{"formula": "MoCrN", "sg": "P4/nmm", "xc": "HSE12s", "DOS within ~0.2 eV of EF [states/eV per atom]": 0.340, "Hill shear modulus [GPa]": 171.1, "Hill-averaged Young's modulus [GPa]": 442.1, "C11 [GPa]": 666.5, "C12 [GPa]": 313.7, "C13 [GPa]": 157.2}
{"formula": "Ta2W2S7Se", "sg": "P3m1", "xc": "rVV10", "minimum optical phonon frequency ω_min at the Γ point (imaginary modes negative) [1/cm]": 17.53}
{"formula": "CdZn4S3Se2", "sg": "R3m", "xc": "vdW-DF2", "heat of formation [eV/atom]": -0.82}
{"formula": "alpha-AgGaO2", "sg": "R-3m", "xc": "PET-OMAD-S (machine-learned potential)", "Hill shear modulus [GPa]": 45.75, "Hill-averaged Young's modulus [GPa]": 124.4, "highest Γ-point phonon frequency of the simulation cell [1/cm]": 639.8, "ν (Hill average)": 0.359}
{"formula": "BaNiGe", "sg": "P4/nmm", "case": "on the lattice of CaNiGe", "xc": "PBEsol", "DOS within ~0.2 eV of EF [states/eV per atom]": 0.820, "Drude plasma energy ħω_p averaged over directions [eV]": 4.111, "ab-plane unscreened plasma frequency [eV]": 4.677, "orientation-averaged ρλ product [10⁻¹⁶ Ω m²]": 11.16, "in-plane ρλ product [10⁻¹⁶ Ω m²]": 8.771, "ρ0λ along c [10⁻¹⁶ Ω m²]": 24.46}
{"formula": "YPd2Al", "sg": "P63/mmc", "case": "sheared by +2.25% between the [11-20] and [1-100] axes", "xc": "OFR2", "DOS within ~0.2 eV of EF [states/eV per atom]": 0.568, "elastic strain energy [meV per atom]": 1.055, "shear stress σs [GPa]": 0.832}
{"formula": "Ca2IrZnC", "sg": "P4/mmm", "xc": "HSEsol", "V/N [Å^3/atom]": 19.5}
{"formula": "ScAlO3", "sg": "R3c", "xc": "PET-OMAD-S (machine-learned potential)", "Hill shear modulus [GPa]": 99.55, "Hill-averaged Young's modulus [GPa]": 253.2, "C11 [GPa]": 371.5, "C12 [GPa]": 173.3, "C13 [GPa]": 100.5, "C33 [GPa]": 240.1, "lab value": "ScAlO3 (perovskite, Pnma): shear modulus = 140 GPa (isotropic aggregate)"}